Calculations on the cotunnite-type BaH2 (100) surface (6.6 Å film) with vdW-DF-cx yield a calculated minimum vertical band gap of 2.990 eV. Calculations on a two-dimensional structure of BiSbTe3 [R3m, rhombohedral] (1 layer) with PBE+D3(BJ) yield an electron affinity χ of 4.3 eV. Calculations on a neutral missing nitrogen atom (VN) (site 5 of 8) in Sn2HfGeSi2N8 [Pm, monoclinic] (28-atom cell, from the pure elements) with DFT (PBE) (remark: doubtful: it includes the strain energy of another functional's geometry) yield an energy of formation of 1.4 eV. With DFT (PBEsol), we obtain for the Ag2CeYSe4 (100) surface [C2/m, monoclinic] (12.3 Å film) a largest atomic spin magnetic moment of 0.913 μ_B. Calculations on the ordered In0.5Ga0.5P (100) surface [Pmn21, orthorhombic] (8.0 Å film) with rSCAN yield a calculated bandgap energy of 1.6 eV. Measurements on bulk In0.5Ga0.5P (alloy, F-43m) find a band gap of 1.92 eV (298 K, totally disordered alloy, near 1:1 Ga:In). Calculations on the ScTaRuFe (110) surface [P4mm, tetragonal] (4.4 Å film) with DFT (PBEsol) yield a DOS near EF (about ±0.2 eV) of 1.276 states/eV per atom, a spin polarization P close to the Fermi level of -44.08 % and a largest atomic spin magnetic moment of 1.548 μ_B. With MACE-MPA-0+D3(BJ) (machine-learned potential), we obtain for ordered Mg1.5Zn0.5GeO4 [P-3m1, trigonal] a Hill shear modulus of 46.69 GPa, a VRH-averaged elastic modulus E of 123.6 GPa, a c11 of 160.5 GPa, a c12 of 92.81 GPa, a c13 of 62.84 GPa and a c33 of 321.3 GPa. With DFT (PBEsol), we obtain for the PdCo2 (10-10) surface [P63/mmc, hexagonal] (14.5 Å film) (remark: doubtful: it includes the strain energy of another functional's geometry) a surface energy γ of 2.5 J m⁻². Calculations on nitrogen substituting for oxygen (NO) (site 1 of 3) in ordered Hf0.25Ti0.75O2 [C222, orthorhombic] (1 in 24) with DFT (PBEsol) yield a total magnetization of the cell of 1 μ_B. With HSE06+D3(BJ), we obtain for InAlS3 [R-3] a calculated largest gap near EF of 2.242 eV and a calculated energy gap between occupied and unoccupied states of 2.242 eV. Calculations on cubic WO3 with DFT (PBEsol) yield a calculated largest gap near EF of 0.390 eV and a calculated energy gap between occupied and unoccupied states of 0.390 eV. When WO3 (P21/c) is measured, the band gap is 2.6 eV (bulk). Calculations on a neutral Si vacancy (site 2 of 3) in PbSiC2 [P3m1] (36-atom cell) with DFT (PBEsol) yield an average outward displacement of the defect's nearest neighbors of 0.408 Å and a largest atomic shift in the host crystal of 0.641 Å.